BeZnBr4 (#82) | r²SCAN | formation energy from the elements: -1.1 eV/atom
InTiZr2 (#123) | PBE | formation energy from the elements: -0.2 eV/atom